Formula; Case; Functional; Result
β-Si3N4(0001) surface with 6.0 F and 6.0 NH per nm²; "surface F atom (bonded to Si, and to Hf of the adsorbate; level with the adsorbate-free surface's top heavy atom) beside intact adsorbed HfBr4, coverage 0.67 × 10¹⁴ cm⁻²"; r2SCAN+rVV10; "d(F–Si) 1.63 Å; surface–adsorbate F–Hf bond length 2.48 Å"
hydroxylated monoclinic HfO2(-111) surface (2.3 terminal OH/nm², 2.3 bridging OH/nm²); F atom (bonded to Si) of intact adsorbed SiF2, coverage 0.76 × 10¹⁴ cm⁻²; r2SCAN+rVV10; "d(F–Si) 1.61 Å; z coordinate relative to the highest non-hydrogen atom of the slab without adsorbate 2.2 Å"